Computed values

Calculations on an O atom (bonded to 1 In, 1 Ga and 1 Zn; 3.79 Å from the defect) at an O vacancy (charge 0; the missing O was bonded to 1 Ga and 2 Zn; nearest metals Ga at 1.6 Å, Zn at 1.7 Å, Zn at 2.1 Å, Zn at 2.9 Å and Ga at 3.0 Å) in low-density non-crystalline InGaZnO4 (mass density 5.24 g/cm³) with LAK on r²SCAN geometries (remark: such values missed their lab check; a learned potential made the glass; includes a lasting rearrangement of the glass) yield a ¹⁷O quadrupole coupling constant (C_Q) of 3.39 MHz.

With transition-state theory on r²SCAN+rVV10, we obtain for the reaction [C4H9O3P]H* + Hf(NMe2)4 → [C4H9O3P]Hf(NMe2)3* + HNMe2 (Hf(NMe2)4 = tetrakis(dimethylamido)hafnium) at a full inhibitor layer of butylphosphonic acid (bound by BuPO3H2 + H* → PC4H10O3* + H2; 5.1 per nm²), less one molecule per cell, on Si(100)-(2×1), with one H on each dimer atom (1.18 nm² cell, gas at 10 Pa) (remark: not checked against measurements; with estimated vibrations) an Arrhenius activation energy of the reaction from the adsorbed state at 250 °C of 1.19 eV, a log10 of the pre-exponential factor for the reaction from the adsorbed state in s⁻¹ at 250 °C of 9.2, a log10 of the rate constant from the adsorbed state in s⁻¹ at 250 °C of -2.3, a log10(k_−1/s⁻¹) for the reverse step at 250 °C of 4.9 and a log10 of the reactive sticking coefficient at 250 °C of -16.0.

Calculations on the gas-phase dissociation Ge(O)H → GeH + O with CCSD(T)//ωB97X-D3(BJ) (remark: not checked against measurements) yield a bond dissociation energy at 0 K of 4.57 eV.

Calculations on gaseous Mo(iPrCp)H⁻ (anion of: hydrido(isopropylcyclopentadienyl)molybdenum) with ωB97M-V//ωB97X-D3(BJ) (remark: a ground state's spin is unsure) yield a spin degeneracy of the electronic ground state of 6.

With hybrid DFT (HSE06), we obtain for Mo_Se point defect in suspended monolayer 2H-MoSe2 (remark: such values missed their lab check) a (1+/0) defect level above the top of the valence band of 0.40 eV, a donor ionization energy (1+/0) of 1.57 eV, a vacuum-aligned ε(+1/0) of -5.32 eV, an acceptor ionization energy (0/1-) of 1.35 eV, a (0/1-) defect level below the bottom of the conduction band of 0.63 eV and a vacuum-aligned ε(0/-1) of -4.37 eV.

With PBE0-D3(BJ)//ωB97X-D3(BJ), we obtain for the gas-phase dissociation SnCl2(OMe2) → SnCl2 + Me2O (remark: not checked against measurements) a bond dissociation energy at 0 K of 0.70 eV.

With binary-encounter-Bethe (BEB) theory on Hartree-Fock orbitals with an ωB97M-V threshold, we obtain for gaseous In(C5Me5) (name: (pentamethylcyclopentadienyl)indium) (remark: not checked against measurements) a total electron-impact ionization cross section at 50 eV of 27.5 Å², a total electron-impact ionization cross section at 70 eV of 28.8 Å², a total electron-impact ionization cross section at 100 eV of 27.9 Å², a total electron-impact ionization cross section at 200 eV of 22.0 Å², a total electron-impact ionization cross section at 500 eV of 13.0 Å² and a total electron-impact ionization cross section at 1000 eV of 7.89 Å².

With a collision-limit estimate on ωB97M-V//PBE0-D3(BJ), we obtain for the gas-phase reaction ReBr4 → ReBr3 + Br (remark: not checked against measurements; a ground state's spin is unsure) a common logarithm of an upper bound on the high-pressure-limit rate constant in s⁻¹ at 200 °C of -9.2, a common logarithm of an upper bound on the high-pressure-limit rate constant in s⁻¹ at 300 °C of -4.6 and a common logarithm of an upper bound on the high-pressure-limit rate constant in s⁻¹ at 400 °C of -1.3.

Calculations on an O atom (bonded to 2 Si at 1.57 Å with an angle of 174°; 6.0 Å into the amorphous SiO2 from the interface) in a stack of a-HfO2/a-SiO2 stack with HSE06 ΔSCF (remark: atoms' shifts narrowly missed their lab check; one small model of the interface; includes this model's interface dipole) yield an O 1s CLS vs. mean BE inside a-HfO2 of 1.60 eV.

With ωB97M-V//ωB97X-D3(BJ), we obtain for gaseous SnClI (name: chloroiodotin) (remark: not checked against measurements; probably a little low, as the bonds to iodine come out too short) a vertical EA of 1.53 eV and a vertical electron detachment energy of the anion of 1.87 eV.

With transition-state theory on rev-vdW-DF2//r²SCAN+rVV10, we obtain for butylsilane adsorbed on SiOCH, modeled as methylated amorphous SiO2 with 2.8 Si-CH3 and 1.4 OH per nm² (1.45 nm² cell, gas at 10 Pa) (remark: not checked against measurements; one patch of a glass that a learned potential made; the slab may have a lower form) a log₁₀ of the equilibrium fractional surface coverage of the undissociated molecule at 250 °C, reactions excluded of -8.7.

With LAK on r²SCAN geometries, we obtain for an O atom (bonded to 3 Ga at 1.87 to 1.89 Å) in amorphous In-Ga-Zn oxide (In:Ga:Zn = 3:1:2) (defect-free, quenched sample 7) (remark: such values missed their lab check; a learned potential made the glass) a ¹⁷O quadrupole coupling constant (C_Q) of 4.91 MHz.

Calculations on solid Tl(Me)3 (molecular crystal, space group P-1) with rev-vdW-DF2 yield a volumetric mass density of 3.048 g/cm³.

Calculations on an In atom (bonded to 6 O; 3.76 Å from the defect) at interstitial H (charge -1; as H on metal; nearest metals In at 1.8 Å, In at 2.0 Å, Ga at 2.8 Å, In at 3.0 Å and Ga at 3.1 Å) in amorphous In-Ga mixed oxide with a molar In-to-Ga ratio of 3:1 with DFT (r2SCAN) (remark: not checked against measurements; a learned potential made the glass; usually not the lowest form at this charge; without the cell's charged background, about 0.2 eV higher per unit of positive charge; with the core hole its sign may differ) yield an initial-state In 1s core-level shift (CLS) from the mean In binding energy in the defect-free film of -0.12 eV and an initial-state In 1s core-level shift (CLS) from the same atom's binding energy in the pristine structure of -0.21 eV.

With DFT-PBEsol, we obtain for rutile TiO2 with 1 Si for Ti in 8 formula units ((110) film at +2% biaxial strain, space group P1, the ideal rutile cell's axes a ≤ b) (remark: not checked against measurements; functionals disagree on how polar it is; for one orientation of the dopants; undoped rutile TiO2 comes out much too soft; includes local shifts around the defects) a mean Ti polar displacement along the a axis of 0.020 angstrom, an average polar displacement of Ti along b of 0.024 angstrom and a mean Ti polar displacement ⟨uc⟩ of 0.019 angstrom.

Calculations on an In atom (bonded to 4 O at 2.04 to 2.15 Å) in amorphous InGaZnO_x (In/Ga/Zn molar ratio 4/2/3) (defect-free, quenched sample 4) with r²SCAN with semicore states (remark: such values missed their lab check, which had only other elements; a learned potential made the glass) yield a quadrupole coupling constant C_Q of ¹¹⁵In of -230 MHz.

Calculations on a surface Rh atom (bonded to 9 Rh, and to I of the adsorbate; level with the adsorbate-free surface's top heavy atom; one of 6 alike) beside reacted SiH2I2 (split into SiH (on Rh), H (on Rh) and 2 × I (on Rh)) on bare Rh(111) (coverage 1.01 per nm²) with PBEsol ΔSCF on r²SCAN+rVV10 geometries (remark: its lab check passed, but had no case like this; other products may be lower) yield an EB(Rh 3d5/2) (EF = 0, calibrated to one experimental line) of 306.92 eV and a Rh 3d5/2 core-level shift with respect to the substrate line of -0.29 eV.

With r²SCAN-D4//ωB97X-D3(BJ), we obtain for the electron-induced ion-pair dissociation of gaseous SnH3(NiPr2) into the SnH3⁻ anion and a rearranged NiPr2⁺ cation (remark: not checked against measurements) an Eth (thermochemical, 0 K) of 5.61 eV.

Calculations on the gas-phase reaction Al(C2H5)Cl2 → Al(CH2)Cl2 + CH3 with a collision-limit estimate on CCSD(T)//PBE0-D3(BJ) with Lindemann falloff (remark: not checked against measurements) yield a log10 of the upper-bound rate coefficient in s⁻¹ (300 °C, 100 Pa N2 buffer gas) of -12.7.

With ωB97M-V//ωB97X-D3(BJ), we obtain for gas-phase Si⁻ formation from Si(NC4H8)⁻ by NC4H8 elimination (ligand: pyrrolidino) (remark: not checked against measurements; a ground state's spin is unsure) a D(0 K) of 2.69 eV.

Calculations on H incorporated interstitially just under the mixed Al–Sc termination of Al3Sc(111) (the most weakly bound atom of an adsorbed layer of 10.3 H atoms/nm² (9 per cell), with the others left on the surface, most stable site up to 2.15 Å deep) with rev-vdW-DF2 yield a signed vertical distance of H above the clean slab's top atoms of -0.74 angstrom, a nearest H–Sc separation of 1.87 angstrom, a nearest H–Al separation of 1.88 angstrom, a H-to-nearest-H distance of 2.13 angstrom, a minimum separation between this H and the remaining H adatoms of 2.13 angstrom and a partial charge on H from Bader analysis of -0.93 e.

Calculations on Hf(NMe2)4 adsorbed on bare Ge(100), with buckled dimers (p(2×2)) (coverage 0.78 per nm², intact) with r²SCAN+rVV10 yield a minimum Hf-Ge distance between adsorbate Hf and surface Ge of 3.10 angstrom, a minimum N-Ge distance between adsorbate N and surface Ge of 2.02 angstrom, a largest adsorption-induced change in Hf-N bond length of 0.292 angstrom, a largest adsorption-induced change in C-N bond length of 0.031 angstrom and a largest adsorption-induced change in C-H bond length of -0.010 angstrom.

Calculations on the reaction NH2* + Si(OH)(OtBu)3 → C12H27O4Si* + NH3 (Si(OH)(OtBu)3 = tris(tert-butoxy)(hydroxy)silane) on amorphous Si3N4 film surface with NH2 and NH site densities of 4.3 and 4.3 nm⁻², respectively (1.16 nm² cell) with optB88-vdW//r²SCAN+rVV10 (remark: not checked against measurements; its edge-sharing tetrahedra may be unusually reactive; one patch of a glass that a learned potential made; the slab has a lower form) yield a ΔEr for non-interacting reactants going to non-interacting products of -1.77 eV and a reaction energy from the separated reactants to the separated products, with the surface annealed of -1.98 eV.

With rev-vdW-DF2, we obtain for the (310) surface of CuAl (space group C2/m) (outer planes as cut: Cu/Al2/Al/Cu at depths of 0.0/0.4/0.5/0.9 Å, axes: 12.1 × 4.1 × 6.9 Å) (remark: not checked against measurements) a surface formation energy (at mid-range chemical potentials) of 1.55 J m-2, a surface formation energy (Al-poor limit) of 1.56 J m-2 and a surface formation energy (Al-rich limit) of 1.53 J m-2.